First-principles data

compound, symmetry, functional, result
Ba6GeO2, C2/m, r2SCAN+rVV10, EFG Vzz (Ge) -3.96 ×10²¹ V/m²; EFG asymmetry (Ge) 0.25; Ge quadrupolar coupling magnitude 18.8 MHz; Ge NQR frequency ν_NQR (highest line) 3.12 MHz; EFG asymmetry (O) 0.42
PtPd6Sr3B2, R-3m, r2SCAN, EFG Vzz (Pt) -30.1 ×10²¹ V/m²; EFG asymmetry (Pt) 0.00
AuCu2Ti3, P4mm, r2SCAN, EFG Vzz (Au) -9.64 ×10²¹ V/m²; EFG asymmetry (Au) 0.00; Au quadrupolar coupling magnitude 128 MHz; Au NQR frequency ν_NQR (highest line) 63.8 MHz
OsEu3O7, Cmcm, r2SCAN, EFG Vzz (Os) 14.8 ×10²¹ V/m²; EFG asymmetry (Os) 0.52; Os quadrupolar coupling magnitude 307 MHz; Os NQR frequency ν_NQR (highest line) 160 MHz